Simulation summary

The reaction Ga* + 3 F* + 2 Hacnac(g) → Ga vacancy + GaF(acnac)2(g) + 2 HF(g) (acnac = 4-iminopent-2-en-2-olate) at a top Ga atom (originally bonded to 3 F and 2 O) on fluorinated β-Ga2O3(010) with 11.6 F/nm² (1.37 nm² cell) was studied in RPBE//r²SCAN+rVV10 (remark: r2SCAN+rVV10 missed its lab check on which materials etch; the surface is metastable, as it has a lower form), where its overall reaction energy, normalised to the number of atoms removed equals 1.70 eV.